Simulation summary

magnesium diiodide, 2D form by r²SCAN → ionization energy 6.78 eV
SnSiS2Se2, 2D form, strained +1.5% along both in-plane axes by r²SCAN → calculated min. direct gap 1.026 eV
ordered Sn0.5Ge0.5Te2 (space group No. 164) by rVV10 → cell volume per atom 31.2 Å³ per atom
B2AsSb (space group No. 156), biaxially strained by -0.8% in the (0001) plane by GGA-PBE → relative change in the (0001) interplanar spacing 0.132 %